Computed values

1. MnIrCoAl in P4/nmm: HSE magnetic moment 1.34 μB per atom
2. Cu4 Mn1 S7 Si2 in C2: r²SCAN magnetic moment 0.36 μB per atom
3. MnN in I4/mmm, +1% biaxial strain in the (001) plane: GGA-PBEsol magnetic moment 0.00 μB per atom
4. V3Ga in P63/mmc, on the lattice of V3Sn: DFT-LDA magnetic moment 0.00 μB per atom
5. Ir4 Mn1 Sc1 in F-43m: r²SCAN (remark: not the ground state) magnetic moment 0.87 μB per atom
6. Cu2YMnSe4 in I-42m: HSE magnetic moment 0.50 μB per atom
7. Mn2ZnGa in P4/mmm: WC magnetic moment 1.29 μB per atom
8. IrMn in P4/mmm: LDA (VWN) magnetic moment 0.00 μB per atom
9. Zr2CoNiPb2 in P-4m2: r2SCAN+rVV10 magnetic moment 0.15 μB per atom
10. TiCo2Al in Fm-3m, on the lattice of TiPt2Al: r²SCAN (remark: doubtful) magnetic moment 0.29 μB per atom; vs observed: unstrained TiCo2Al (L2_1, Fm-3m): saturation moment per atom = 0.175 μB
11. Co8 Fe2 Nb1 W1 in P-4m2, (100)-plane biaxial strain: +0.75%: GGA-PBEsol magnetic moment 0.99 μB per atom
12. Co1 Fe5 Ni1 in Cm: GGA-PBEsol magnetic moment 2.17 μB per atom
13. Hg2 U1 in P6/mmm, (0001)-plane biaxial strain: +1.2%: GGA-PBEsol magnetic moment 1.08 μB per atom
14. Br3 Cl1 V1 in Pmn2₁: HSE06+D3(BJ) magnetic moment 0.20 μB per atom
15. Co1 Ti2 in I4/mmm, +2.4% strain along the [110] axis, no transverse cell relaxation: HSE03 magnetic moment 0.17 μB per atom
16. Fe5GaIn2 in P4/mmm, at 10 GPa: r²SCAN magnetic moment 1.57 μB per atom